{"compound": "InZrAg", "space_group": "P63/mmc", "system": "on the lattice of MgZrAg", "method": "GGA-PBEsol", "density of states within about 0.2 eV of the Fermi level [states/eV per atom]": 0.723, "Drude plasma energy (mean over directions) [eV]": 4.858, "Drude plasma energy (in the basal plane) [eV]": 3.012, "Drude plasma energy (along c) [eV]": 7.256, "resistivity times mean free path, ρλ (mean over directions) [10⁻¹⁶ Ω m²]": 10.60, "resistivity times mean free path, ρλ (in the basal plane) [10⁻¹⁶ Ω m²]": 23.24}
{"compound": "Nb4C2PS", "space_group": "#187", "method": "r²SCAN", "density of states within about 0.2 eV of the Fermi level [states/eV per atom]": 0.388}
{"compound": "SrMo2Si2C", "space_group": "#123", "method": "HSE", "density of states within about 0.2 eV of the Fermi level [states/eV per atom]": 0.267, "shear modulus (Hill average) [GPa]": 112.9, "Young's modulus (Hill average) [GPa]": 272.8, "elastic constant C11 [GPa]": 384.9, "elastic constant C12 [GPa]": 79.87, "elastic constant C13 [GPa]": 68.00}
{"compound": "Ti2AlCu", "space_group": "#123", "method": "r²SCAN", "remark": "doubtful: a missing or small moment may come from starting with too little spin, or none", "density of states within about 0.2 eV of the Fermi level [states/eV per atom]": 1.148, "mean Fermi velocity [10⁵ m/s]": 3.003}
{"compound": "MgScPtAg", "space_group": "F-43m", "method": "r²SCAN", "density of states within about 0.2 eV of the Fermi level [states/eV per atom]": 0.537, "mean Fermi velocity [10⁵ m/s]": 6.509, "shear modulus (Hill average) [GPa]": 38.28, "Young's modulus (Hill average) [GPa]": 103.0, "elastic constant C11 [GPa]": 142.6, "elastic constant C12 [GPa]": 95.20}
{"compound": "Hf2SiO", "space_group": "P63/mmc", "system": "+1.5% biaxial strain in the (0001) plane", "method": "r2SCAN+SOC", "remark": "doubtful", "density of states within about 0.2 eV of the Fermi level [states/eV per atom]": 0.297}
{"compound": "InAu2Bi", "space_group": "Pm", "system": "at 2 GPa", "method": "HSE", "remark": "doubtful: it relaxed to a cell whose proportions differ from the given one's by over 8%", "density of states within about 0.2 eV of the Fermi level [states/eV per atom]": 0.344, "mean Fermi velocity [10⁵ m/s]": 9.763}
{"compound": "Mn3Si", "space_group": "Fm-3m", "system": "-3.6% uniaxial strain along [001], other dimensions held", "method": "rVV10", "remark": "doubtful", "density of states within about 0.2 eV of the Fermi level [states/eV per atom]": 0.995, "mean Fermi velocity [10⁵ m/s]": 1.718, "spin polarisation near the Fermi level [%]": 73.93, "largest spin moment on one atom [μB]": 2.200, "uniaxial stress, positive in tension [GPa]": -11.79, "experiment": "unstrained Mn3Si (DO3, Fm-3m): ordered moment 1.7 μB (for Mn, B site, neutron diffraction)"}